[RPBE] substitutional Si on Mo sites at the MoSi₂(110)/TiN(111) interface (tetragonal MoSi₂, N-terminated TiN), antisite coverage of 1 per 0.71 nm², lattice matching 4:9 (surface cells), θ = 0.1°, ε(TiN) = 0.9%, 0.6% (remark: the same calculation in r2SCAN missed its lab check; an idealized interface, with no sites tried inside the TiN; the fracture surfaces are metastable): Rice-Wang change in the work of separation per antisite atom (negative if embrittling) (antisite atom on the TiN fracture surface) = -1.83 eV
[DFT-r2SCAN] HfSi₂ (hafnium silicide) (Cmcm), (001) cleavage, C49 structure, axes c < a < b, cut between atomic planes 1.82 Å apart, with Hf and Si outermost on both sides: density of broken bonds = 33.7 per nm², longitudinal elastic stiffness along the plane's normal = 304 GPa